Calculated properties

Compound  Space group  Method  Result
ScI2Cl  C2/m, monoclinic  r²SCAN+rVV10  theoretical electronic band gap 2.29 eV
Ba3Au2Ga4  C2/m  r2SCAN meta-GGA  shear modulus 18.4 GPa; Young's modulus 48.6 GPa; Poisson's ratio (μ) 0.32; density 6.98 g/cm^3; bulk modulus (K) 44.9 GPa; universal anisotropy index (5G_V/G_R + K_V/K_R − 6) 0.17